Formula & Space group & System & Functional & Remark & Result \\
\hline
MgLi$_2$SiSe$_3$S & Cm, #8 & - & PET-OMat-S (machine-learned potential) & - & G$_H$ 17.42 GPa; isotropic Young's modulus in the Voigt–Reuss–Hill (VRH) scheme 45.25 GPa; highest zone-center phonon frequency of the computed cell 471.8 cm-1; MgLi$_2$SiS$_4$–MgLi$_2$SiSe$_4$ mixing energy (I-42m endmembers as reference) 2.987 meV per atom; Poisson's ratio ν$_H$ in the Hill approximation 0.299; longitudinal sound velocity v$_l$ (polycrystalline) 4.476 km s⁻¹ \\
EuF$_3$ (europium(III) fluoride) & Pnma, #62 & (010) surface plane, 10.5 Å film & HSE06 & - & net magnetization 1.5 μB/atom \\
AgPd$_5$Al$_9$ & R3, #146 & - & TM & doubtful: it includes the strain energy of another functional's geometry & Ag$_2$Al$_3$–Pd$_2$Al$_3$ mixing energy (P-3m1 endmembers as reference) -18.74 meV per atom \\
La$_2$RhBi$_4$ & P-4m2, #115 & neutral Bi monovacancy (site 1 of 3), 28-atom cell & r²SCAN & - & electronic DOS in a window of about ±0.4 eV centered on the Fermi energy 0.631 states/eV per atom \\
Sc3Ru2Au & P4/mmm & neutral C interstitial, 24-atom cell, from the pure elements & optB88-vdW & doubtful: it includes the strain energy of another functional's geometry & ΔE$_f$ 0.9 eV \\
OsSi & Pm-3m & Cu substituting for Os, 1 in 16 & vdW-DF2 & - & electronic DOS in a window of about ±0.4 eV centered on the Fermi energy 0.216 states/eV per atom \\
MgZr3Rh4 & R-3m & - & HSE06 & - & theoretical electronic band gap 0.0 eV \\
Co$_4$FePtNi$_{12}$ & P-1, #2 & - & MACE-MPA-0 (machine-learned potential) & - & bulk modulus K 213 GPa \\
VTe$_2$ (vanadium ditelluride) & P-6m2, #187 & - & PBEsol+DMFT & - & largest persistent d-electron local moment in the paramagnet 0.894 μB; largest instantaneous d-electron local moment 2.068 μB \\
ZrRu$_2$Si$_2$ & - & (100) surface slab, about 8 Å thick (on the ordered crystal's own axes) & HSE06 & - & WF 4.8 eV \\
Mg$_6$TeSe$_5$ & C2/m, #12 & - & HSE12 & doubtful & effective mass of electrons 0.27 m_0 \\
Al4InP3Sb2 & Imm2 & - & r2SCAN+rVV10 & doubtful: it includes the strain energy of another functional's geometry & In$_5$P$_3$Sb$_2$–Al$_5$P$_3$Sb$_2$ mixing energy (Imm2 endmembers as reference) 12.02 meV per atom \\
TiNi$_4$ & I4/m, #87 & (110) surface plane, 7.9 Å film & LDA & - & electronic DOS in a window of about ±0.2 eV centered on the Fermi energy 1.034 states/eV per atom \\
Sc5TiAs6 & C2/m & - & HSE03 & - & electronic DOS in a window of about ±0.4 eV centered on the Fermi energy 0.243 states/eV per atom \\
LiLa$_2$O$_3$H & Immm, #71 & (010) surface plane, 9.3 Å film & GGA-PBEsol & - & theoretical electronic band gap 1.7 eV \\
TiMn$_4$Sn & F-43m, #216 & neutral Ti on the Mn site, 24-atom cell, from the pure elements & r²SCAN & doubtful: it includes the strain energy of another functional's geometry & ΔE$_f$ -0.1 eV \\